DFT results

At the PBE level, Sc₆GaN₇ (scandium gallium nitride) (R3̄m, #166) (remark: doubtful: the gap is so narrow that the bands may be inverted) shows an electron effective mass of 0.28 m_e.

According to PBEsol, LuYAl₂O₆ (lutetium yttrium aluminum oxide) (P4/mmm, #123) (at 16 GPa) has an electron effective mass of 0.43 m_e.

At the r2SCAN level, SiGe (Imm2) (+0.5% biaxial strain in the (010) plane) shows an electron effective mass of 0.26 m_e.

According to LDA, CdIn₂Se₂Te₂ (C2, #5) (+3% uniaxial strain along [100], other dimensions held) has an electron effective mass of 0.08 m_e.

According to r2SCAN, MgZnO2 (R3m) (at 8 GPa) has an electron effective mass of 0.30 m_e.

According to PBEsol, ordered AlP₀.₇₅As₀.₂₅ (Amm2, #38) has an electron effective mass of 0.30 m_e.

According to rev-vdW-DF2, a sheet of ordered SnS₀.₅Se₁.₅ (remark: doubtful) has an electron effective mass of 0.33 m_e.

At the PBE level, Ga3AlS6 (R3) shows an electron effective mass of 0.12 m_e.

At the optB88-vdW level, K₂BiCPO₇ (P2₁/m, #11) (+4.5% uniaxial strain along [100]) (remark: doubtful) shows an electron effective mass of 1.39 m_e.

According to GLLB-SC, Na₂SiO₃ (Cmc2₁, #36) (+2.4% biaxial strain in the (010) plane, other dimensions held) has an electron effective mass of 0.55 m_e.

According to PBE, KScZr₂O₆ (potassium scandium zirconium oxide) (P4/mmm, #123) (remark: doubtful) has an electron effective mass of 0.89 m_e.

At the PBE level, InAl₃P₂As₂ (R3m, #160) shows an electron effective mass of 0.34 m_e.

According to TPSS, Mg₂HgS₂Se (P3m1, #156) has an electron effective mass of 0.13 m_e.

According to PBEsol, NaLaHf₂O₆ (sodium lanthanum hafnium oxide) (Amm2, #38) (at 6 GPa) has an electron effective mass of 0.67 m_e.

At the TASK level, ZrSnO₄ (zirconium tin oxide) (Cmmm, #65) shows an electron effective mass of 0.42 m_e.

At the PBE+D3(BJ) level, Mo4S7Se (P3m1) (-0.5% biaxial strain in the (0001) plane) shows an electron effective mass of 0.62 m_e.

At the PBE level, LuAl₂GaO₆ (lutetium aluminum gallium oxide) (R3, #146) shows an electron effective mass of 0.36 m_e.

At the AM05 level, rock-salt BaSe (Fm3̄m, #225) shows an electron effective mass of 0.41 m_e.

At the PBE level, cassiterite (SnO₂) (-1.5% uniaxial strain along [001]) shows an electron effective mass of 0.18 m_e. As measured, unstrained SnO2 (P42/mnm) has an electron mass of 0.3 m_e (density-of-states).

At the MS2 level, MgCdGa₂Al₂O₈ (Imm2, #44) (+2% uniaxial strain along [100]) shows an electron effective mass of 0.28 m_e.

At the PBE level, Zn2Hg2S3Se (R3m) (remark: doubtful: the gap is so narrow that the bands may be inverted) shows an electron effective mass of 0.04 m_e.

According to PBEsol, anti-CdCl2-type Cs₂O (-1.5% biaxial strain in the (0001) plane) has an electron effective mass of 0.35 m_e.

At the PBE level, YNbO₄ (yttrium niobium oxide) (Cmmm, #65) shows an electron effective mass of 0.86 m_e.

At the PBE level, SnGeSi2O8 (P3) (at 4 GPa) shows an electron effective mass of 0.52 m_e.

At the PBE level, ScGaO₃ (scandium gallium oxide) (R3̄, #148) shows an electron effective mass of 1.39 m_e.

At the RPBE level, LaLuAl₂O₆ (lanthanum lutetium aluminum oxide) (P4/mmm, #123) shows an electron effective mass of 0.57 m_e.

At the rev-vdW-DF2 level, GeBi₂Sb₂Te₇ (P3m1, #156) (+1% biaxial strain in the (0001) plane) (remark: doubtful: the gap is so narrow that the bands may be inverted) shows an electron effective mass of 0.11 m_e.

At the PBEsol level, ZnP2O6 (Cc) shows an electron effective mass of 0.51 m_e.

According to PBE, SnSi₂O₆ (C222, #21) has an electron effective mass of 0.62 m_e.

At the PBEsol level, HfO₂ (hafnium oxide) (Pca2₁, #29) (-1% uniaxial strain along [100]) shows an electron effective mass of 2.12 m_e.

According to r2SCAN+rVV10, PbCdSSe (R3m, #160) (+1.5% biaxial strain in the (0001) plane) has an electron effective mass of 0.24 m_e.

According to LDA, ZrSn₂GeSi₂N₈ (Pm, #6) (-1.5% uniaxial strain along [001]) has an electron effective mass of 0.32 m_e.